Calculated properties

reaction Rh(CH2CHCHCH2)(Cp)* + O* → Rh(Cp)* + CH2CHCH(CH2)O* on Rh(100) by harmonic transition-state theory on RPBE//rev-vdW-DF2 (remark: an adsorbate's ring lies on the surface, and has nearly left its metal; the saddle is only one stage's, and another may be higher; a lower path, on which other bonds change too, may exist; DFT didn't follow the whole path) => log10 of the forward rate constant in s⁻¹ (200 °C, per site at unit coverages) -12.9, log10 of the forward rate constant in s⁻¹ (300 °C, per site at unit coverages) -8.7, log10 of the forward rate constant in s⁻¹ (400 °C, per site at unit coverages) -5.7
wet etching of the Si-N bond of SiF2-NH in ring cluster SiF2NH(SiH2NH)3 (silicon nitride model) by water, 3 additional explicit water molecules, pure water, associative mechanism by ωB97M-V/SMD//B3LYP-D4 (remark: this method missed its lab check; the change with temperature is unreliable; ωB97M-V's Si-N barriers are far below those from measured etch rates) => Gibbs energy barrier at 80 °C (largest rise from the reactants or any minimum reached first) 48.0 kJ/mol, log10 of the Eyring rate per bond in s⁻¹ (80 °C, in pure water) 5.8, Gibbs energy barrier at 160 °C (largest rise from the reactants or any minimum reached first) 62.9 kJ/mol, log10 of the Eyring rate per bond in s⁻¹ (160 °C, in pure water) 5.4
gaseous Zr(SiMe3)(OMe)3⁻, doublet, anion of: trimethoxo(trimethylsilyl)zirconium by ωB97X-D3(BJ) (remark: the ion is at best metastable) => largest O-Zr-Si angle 134 degrees
ferromagnetic Ni(111) surface with one top-plane Ni atom replaced by Ir by r2SCAN+rVV10 on rescaled rev-vdW-DF2 geometries (remark: the same calculation in rev-vdW-DF2 missed its lab check on pure metals) => substitution energy (Ir taken from solid Ir, Ni returned to ferromagnetic solid Ni) 0.01 eV, segregation energy (from the like site 4.0 Å deep, negative if this site is favored) -0.06 eV
β-Si3N4(0001) (NH2: 6.0 nm⁻², NH: 6.0 nm⁻²), band of the scissor of NH2 bonded to Si (2 modes per cell) at the reacting site after the step N-H* + SiPh(OMe)3 → N-SiPh(OMe)2* + MeOH, in-plane cell area of 1.5 nm² by DFT-PBEsol (remark: such values missed their lab check in r2SCAN+rVV10; the product may have lower forms) => harmonic wavenumber (intensity-weighted mean) 1440 cm-1
bare C54-phase TiSi2(001), surface Ti atom (bonded to H and 8 Si, and to C of the adsorbate; level with the adsorbate-free surface's top heavy atom; one of 2 alike) beside intact adsorbed Ta(NMe2)5, adsorbed at an areal density of 0.64/nm² by r2SCAN ΔSCF on r2SCAN+rVV10 geometries (remark: its lab check passed, but had no case like this; the thin slab distorts; the surface is metastable, as it has a lower form; at best metastable, as a reacted form is lower) => core-level Ti 2p3/2 binding-energy shift (relative to the substrate's own line) 0.46 eV, initial-state part of the Ti 2p3/2 shift (relative to the substrate's own line) 0.84 eV, final-state (screening) part of the Ti 2p3/2 shift (relative to the substrate's own line) -0.38 eV
polar orthorhombic (Pca21) HfO2 with Ce on 6.25% of the cation sites, (001) film at +1% biaxial strain, one quasi-random Hf30Ce2O64 cell by DFT (LDA) (remark: not checked against measurements) => computed band gap (counting any defect levels) 2.11 eV
the gas-phase ligand exchange Al(C2H5)2(CH3) + Zn(C2H5)2 → Al(C2H5)3 + Zn(C2H5)(CH3) by ωB97X-D3(BJ) => Al-C distance (reacting bond in the first reactant) 1.96 Å, Al-C Mayer bond order (reacting bond in the first reactant) 1.08, Hirshfeld charge on the Al in the first reactant 0.58 e, Zn-C distance (reacting bond in the second reactant) 1.96 Å, Zn-C Mayer bond order (reacting bond in the second reactant) 0.97, Hirshfeld charge on the Zn in the second reactant 0.48 e
InGaZnO4 in the amorphous state, reaction Ga-O + H2O → Ga-OH + H-O of one molecule with one Ga-O bond, at one 1.91 Å bond chosen for a low-energy saddle point, where the Ga under attack has 5 O neighbours and the leaving O has 2 Ga and 1 In, its other bonds lying at 104° and 105° to this one by transition-state theory on r2SCAN+rVV10 (remark: not checked against measurements; a learned potential made the glass; other bonds change too; may be several orders of magnitude too high; the search is unsure in glasses with a metal; a higher saddle may lie on the way; no tunnelling or back reaction) => log10 of the rate per bond in s⁻¹ (in equilibrium with the gas at 1 bar, 25 °C) -2.1
amorphous Ga-Zn-O with Ga:Zn = 2:1, O atom (bonded to 2 Ga and 1 Zn; 3.63 Å from the defect) at interstitial H (charge -1; as H on metal; nearest metals Ga at 1.7 Å, Zn at 1.8 Å, Ga at 2.2 Å, Zn at 3.0 Å and Ga at 3.1 Å) by DFT-r2SCAN (remark: not checked against measurements; a learned potential made the glass; usually not the lowest form at this charge; without the cell's charged background, about 0.2 eV higher per unit of positive charge; with the core hole its sign may differ) => initial-state O 1s binding-energy shift (relative to its element's mean in the defect-free film) -0.45 eV, initial-state O 1s binding-energy shift (relative to the same atom without the defect) -0.26 eV
5-fold site of α-AlF3(01-12), ligand transfer F* + AlCl(CH3)2 → Cl* + AlF(CH3)2, which hands Cl to a top Al atom (originally bonded to 5 F), surface area of 1.92 nm² per cell by HSE06-D3(BJ)//r2SCAN+rVV10 (remark: r2SCAN+rVV10 missed its lab check on barriers; a lower path may exist; no saddle was found; the ligand ends on another atom) => activation barrier (from the adsorbed state) 2.25 eV
monoclinic ZrO2 (P2_1/c, #14), Si(Zr)–Ge(Zr) pair, charge -1, spin 1/2, about C1 symmetry, nucleus: Si with 4 O at 1.65 to 1.71 Å, part of the defect, 3.95 Å from the atom with the most spin by r2SCAN on HSE06 geometries (remark: this charge is never the stable one) => net spin on the atom (in its Voronoi cell) 0.002 electrons